Q: What does HSE06 on r2SCAN geometries give for an O atom (bonded to 2 In, 1 Ga and 1 Zn; 3.26 Å from the defect) at an O vacancy (charge +2; the missing O was bonded to 2 In and 1 Zn; nearest metals In at 1.9 Å, In at 2.3 Å, Zn at 2.4 Å, Ga at 3.4 Å and Ga at 3.5 Å) in amorphous InGaZnO4 (remark: such values missed their lab check; a learned potential made the glass; includes a lasting rearrangement of the glass)?
A: The NQCC C_Q for ¹⁷O is 3.89 MHz.